Crystal  Symmetry  Method  Result
Cu2TiSe3  C2/m, no. 12  HSE06 with spin-orbit coupling  excess of the least direct gap over the band gap by HSE06 with spin-orbit coupling 0.20 eV; narrowing of HSE06's band gap by spin-orbit coupling 0.04 eV
PbTi2O6  C2/m, no. 12  HSE06 with spin-orbit coupling  excess of the least direct gap over the band gap by HSE06 with spin-orbit coupling 0.30 eV; narrowing of HSE06's band gap by spin-orbit coupling -0.02 eV
NbSe2Br2  P-1  HSE06 with spin-orbit coupling  excess of the least direct gap over the band gap by HSE06 with spin-orbit coupling 0.07 eV; narrowing of HSE06's band gap by spin-orbit coupling 0.01 eV
LuInO3  Ibca  HSE06 with spin-orbit coupling  excess of the least direct gap over the band gap by HSE06 with spin-orbit coupling 0.00 eV; narrowing of HSE06's band gap by spin-orbit coupling 0.00 eV
CaPbSe2  R-3m  HSE06 with spin-orbit coupling  excess of the least direct gap over the band gap by HSE06 with spin-orbit coupling 0.00 eV; narrowing of HSE06's band gap by spin-orbit coupling 0.48 eV
CdSb2  I4122  HSE06 with spin-orbit coupling  excess of the least direct gap over the band gap by HSE06 with spin-orbit coupling 0.29 eV; narrowing of HSE06's band gap by spin-orbit coupling 0.09 eV
InSbSe  Pbam, no. 55  HSE06 with spin-orbit coupling  excess of the least direct gap over the band gap by HSE06 with spin-orbit coupling 0.04 eV; narrowing of HSE06's band gap by spin-orbit coupling 0.04 eV
Ag3AsSe3  R3c  HSE06 with spin-orbit coupling  excess of the least direct gap over the band gap by HSE06 with spin-orbit coupling 0.42 eV; narrowing of HSE06's band gap by spin-orbit coupling 0.00 eV
WZ InAs  -  HSE06 with spin-orbit coupling  excess of the least direct gap over the band gap by HSE06 with spin-orbit coupling 0.00 eV; narrowing of HSE06's band gap by spin-orbit coupling 0.12 eV
CdZn3Se4  P-43m, no. 215  HSE06 with spin-orbit coupling  excess of the least direct gap over the band gap by HSE06 with spin-orbit coupling 0.00 eV; narrowing of HSE06's band gap by spin-orbit coupling 0.14 eV
RbNa2Bi  Pmmn, no. 59  HSE06 with spin-orbit coupling  excess of the least direct gap over the band gap by HSE06 with spin-orbit coupling 0.06 eV; narrowing of HSE06's band gap by spin-orbit coupling 0.25 eV
Cs2SiS3  C2/m, no. 12  HSE06 with spin-orbit coupling  excess of the least direct gap over the band gap by HSE06 with spin-orbit coupling 0.03 eV; narrowing of HSE06's band gap by spin-orbit coupling 0.00 eV
BiCuOS  P4/nmm, no. 129  HSE06 with spin-orbit coupling  excess of the least direct gap over the band gap by HSE06 with spin-orbit coupling 0.13 eV; narrowing of HSE06's band gap by spin-orbit coupling 0.46 eV
Ag2GeTe2S  Cmc21, no. 36  HSE06 with spin-orbit coupling  excess of the least direct gap over the band gap by HSE06 with spin-orbit coupling 0.16 eV; narrowing of HSE06's band gap by spin-orbit coupling 0.06 eV
Pb5TeS4  R-3m, no. 166  HSE06 with spin-orbit coupling  excess of the least direct gap over the band gap by HSE06 with spin-orbit coupling 0.00 eV
Ba3Al2P4  Pnma, no. 62  HSE06 with spin-orbit coupling  excess of the least direct gap over the band gap by HSE06 with spin-orbit coupling 0.00 eV; narrowing of HSE06's band gap by spin-orbit coupling 0.00 eV